rev-vdW-DF2//r²SCAN+rVV10 run on bare W(110), tris(cyclopentadienyl)lanthanum adsorbed on a full inhibitor layer of butanethiol (bound by BuSH → C4H9S* + ½ H2; 6.1 per nm²), 1.48 nm² cell (remark: not checked against measurements) finished: energy of molecular adsorption, with negative values meaning bound = -0.54 eV
optB88-vdW//r²SCAN+rVV10 run on bare Cu(100), tetrakis(dimethylamido)hafnium adsorbed on a full inhibitor layer of butanethiol (bound by BuSH → C4H9S* + ½ H2; 5.9 per nm²), 1.01 nm² cell (remark: not checked against measurements) finished: energy of molecular adsorption, with negative values meaning bound = -0.93 eV